Ca2NbON2 [P-3m1] by r2SCAN+rVV10 -> E_f -2.03 eV atom⁻¹
LiGaSi2N4 [Pc] by r2SCAN+rVV10 -> E_f -1.21 eV atom⁻¹
TaBC2 [R-3m] by r2SCAN meta-GGA -> E_f 0.17 eV atom⁻¹
Pb2DyTaO6 [R3] by r2SCAN meta-GGA -> E_f -2.60 eV atom⁻¹
NbNi6Al [P63/mmc] by r2SCAN meta-GGA -> E_f -0.31 eV atom⁻¹
AgTaO3 [R-3c] by HSE06 hybrid DFT -> E_f -2.09 eV atom⁻¹
linzhiite (FeSi2) by r2SCAN meta-GGA -> E_f -0.21 eV atom⁻¹ [experiment: formation enthalpy = -77.8 kJ/mol, or -0.269 eV/atom (tetragonal)]
CdCN2 [R-3m] by r2SCAN+rVV10 -> E_f -0.05 eV atom⁻¹
Cu2O [Pn-3m] by HSE06 hybrid DFT -> E_f -0.49 eV atom⁻¹ [experiment: formation enthalpy = -168.6 kJ/mol (cubic)]
Lu3Pd3Bi2As [P-62m] by r2SCAN meta-GGA -> E_f -0.85 eV atom⁻¹
LiSrH2I [P4mm] by r2SCAN meta-GGA -> E_f -0.93 eV atom⁻¹
Sn2SiS4 [P21] by r2SCAN+rVV10 -> E_f -0.61 eV atom⁻¹
LiYSbAs [P4/nmm] by r2SCAN meta-GGA -> E_f -1.03 eV atom⁻¹
KNi2CoO6 [C2/m] by r2SCAN+U -> E_f -1.16 eV atom⁻¹
CaLaO(BO3) [R32] by r2SCAN meta-GGA -> E_f -3.31 eV atom⁻¹
MgTa3C4 [Pm-3m] by r2SCAN meta-GGA -> E_f -0.43 eV atom⁻¹